Crystal & Symmetry & Functional & Result & expt. \\
\hline
AuSbO2 & No. 2 & r²SCAN+rVV10 & ρ_calc 10.13 g/cm^3; energy relative to competing phases 66 meV atom⁻¹; cohesion energy 4.19 eV/atom; DOS at the Fermi level 0.08 per eV per atom & - \\
CuSnP & P63/mmc & r²SCAN+rVV10 & ρ_calc 6.34 g/cm^3; energy relative to competing phases 168 meV atom⁻¹; cohesion energy 3.65 eV/atom; DOS at the Fermi level 0.25 per eV per atom & - \\
CaScCF & No. 131 & DFT (r2SCAN) & ρ_calc 3.17 g/cm^3; energy relative to competing phases 95 meV atom⁻¹; cohesion energy 5.46 eV/atom & - \\
Ga2TaTe5 & No. 2 & r²SCAN+rVV10 & ρ_calc 6.36 g/cm^3; energy relative to competing phases 41 meV atom⁻¹; cohesion energy 3.72 eV/atom; DOS at the Fermi level 0.14 per eV per atom & - \\
beta-SrAl2O4 & No. 173 & DFT (r2SCAN) & ρ_calc 3.55 g/cm^3; energy relative to competing phases 7 meV atom⁻¹; cohesion energy 6.22 eV/atom & - \\
Cu5V2O10 & No. 164 & r²SCAN+U & ρ_calc 3.24 g/cm^3; energy relative to competing phases 38 meV atom⁻¹ & Cu5V2O10 (stoiberite, P21/c): density 4.96 g/cm³ (calculated from X-ray cell) \\
V2SiO4 & No. 74 & DFT (r2SCAN) & ρ_calc 4.56 g/cm^3; energy relative to competing phases 25 meV atom⁻¹; cohesion energy 6.22 eV/atom & - \\
Ni2Fe3GaO8 & No. 160 & r²SCAN+U & ρ_calc 5.43 g/cm^3; energy relative to competing phases 80 meV atom⁻¹ & - \\
Ga7C & P1 & DFT (r2SCAN) & ρ_calc 5.61 g/cm^3; energy relative to competing phases 35 meV atom⁻¹; cohesion energy 3.40 eV/atom; DOS at the Fermi level 0.19 per eV per atom & - \\
Zr3Nb2Sn2Ge & No. 46 & DFT (r2SCAN) & ρ_calc 7.93 g/cm^3; energy relative to competing phases 71 meV atom⁻¹; cohesion energy 5.61 eV/atom; DOS at the Fermi level 0.58 per eV per atom & - \\
Cr6Pt & No. 123 & DFT (r2SCAN) & ρ_calc 8.96 g/cm^3; energy relative to competing phases 51 meV atom⁻¹; cohesion energy 3.89 eV/atom; DOS at the Fermi level 0.35 per eV per atom & - \\
MgNi5As4 & P42mc & r²SCAN+rVV10 & ρ_calc 7.35 g/cm^3; cohesion energy 4.18 eV/atom; DOS at the Fermi level 0.427 per eV per atom & - \\
Ti2WMo2Mn6In & No. 71 & DFT (r2SCAN) & ρ_calc 8.42 g/cm^3; cohesion energy 4.12 eV/atom; DOS at the Fermi level 0.744 per eV per atom & - \\
Ba5Ir2O10 & No. 20 & DFT (r2SCAN) & ρ_calc 7.37 g/cm^3; energy relative to competing phases 6 meV atom⁻¹; cohesion energy 5.30 eV/atom & - \\
WNi3Cu2 & No. 12 & DFT (r2SCAN) & ρ_calc 11.65 g/cm^3; energy relative to competing phases 14 meV atom⁻¹; cohesion energy 4.98 eV/atom; DOS at the Fermi level 0.40 per eV per atom & - \\
HfMnZn2 & R-3m & DFT (r2SCAN) & ρ_calc 9.62 g/cm^3; energy relative to competing phases -2 meV atom⁻¹; cohesion energy 3.36 eV/atom; DOS at the Fermi level 0.46 per eV per atom & - \\
Sc2WC2 & No. 15 & DFT (r2SCAN) & ρ_calc 7.07 g/cm^3; energy relative to competing phases -37 meV atom⁻¹; cohesion energy 6.82 eV/atom; DOS at the Fermi level 0.39 per eV per atom & - \\
Fe2Zn2C & P-3m1 & DFT (r2SCAN) & ρ_calc 7.53 g/cm^3; energy relative to competing phases 126 meV atom⁻¹; cohesion energy 3.87 eV/atom; DOS at the Fermi level 0.25 per eV per atom & - \\
TiW2O7 & No. 119 & HSE06+D3 & ρ_calc 7.09 g/cm^3 & - \\
Ni2InSb3 & No. 4 & r²SCAN+rVV10 & ρ_calc 8.06 g/cm^3; energy relative to competing phases 162 meV atom⁻¹; cohesion energy 3.56 eV/atom; DOS at the Fermi level 0.48 per eV per atom & - \\
CaYNiF7 & No. 4 & r²SCAN+U & ρ_calc 4.21 g/cm^3; energy relative to competing phases 36 meV atom⁻¹ & - \\
SnV2O5 & No. 194 & r²SCAN+U+rVV10 & ρ_calc 5.61 g/cm^3; energy relative to competing phases 262 meV atom⁻¹; DOS at the Fermi level 0.13 per eV per atom & - \\
SrCdInBi2 & R-3m & DFT (r2SCAN) & ρ_calc 7.04 g/cm^3; energy relative to competing phases 5 meV atom⁻¹; cohesion energy 2.46 eV/atom; DOS at the Fermi level 0.03 per eV per atom & - \\
melilite-type Y2Be2SiO7 & - & DFT (r2SCAN) & ρ_calc 4.42 g/cm^3; energy relative to competing phases -18 meV atom⁻¹; cohesion energy 6.81 eV/atom & density 4280 kg/m³, or 4.28 g/cm³ \\
Ga5C4 & No. 5 & DFT (r2SCAN) & ρ_calc 4.87 g/cm^3; energy relative to competing phases 39 meV atom⁻¹; cohesion energy 4.92 eV/atom; DOS at the Fermi level 0.12 per eV per atom & - \\
SbAs & Pnma & r²SCAN+rVV10 & ρ_calc 5.99 g/cm^3; energy relative to competing phases 14 meV atom⁻¹; cohesion energy 2.91 eV/atom; DOS at the Fermi level 0.03 per eV per atom & SbAs (allemontite, R-3m): density 6.15 g/cm³ \\
ZnNbN & No. 156 & DFT (r2SCAN) & ρ_calc 7.47 g/cm^3; energy relative to competing phases 281 meV atom⁻¹; cohesion energy 4.84 eV/atom; DOS at the Fermi level 0.53 per eV per atom & - \\
LaMn3AlN4 & No. 88 & DFT (r2SCAN) & ρ_calc 5.85 g/cm^3; energy relative to competing phases 47 meV atom⁻¹; cohesion energy 5.03 eV/atom & - \\
GeRu2O7 & No. 11 & r²SCAN+rVV10 & ρ_calc 6.24 g/cm^3; energy relative to competing phases 71 meV atom⁻¹; cohesion energy 4.99 eV/atom & - \\
Cs2CoO3 & No. 64 & DFT (r2SCAN) & ρ_calc 4.77 g/cm^3; energy relative to competing phases -28 meV atom⁻¹; cohesion energy 3.91 eV/atom & - \\
In2MoO6 & No. 13 & DFT (r2SCAN) & ρ_calc 6.42 g/cm^3; energy relative to competing phases 54 meV atom⁻¹; cohesion energy 4.97 eV/atom & - \\
CuSn2O3 & No. 139 & r²SCAN+rVV10 & ρ_calc 7.62 g/cm^3; energy relative to competing phases 254 meV atom⁻¹; cohesion energy 4.48 eV/atom; DOS at the Fermi level 0.07 per eV per atom & - \\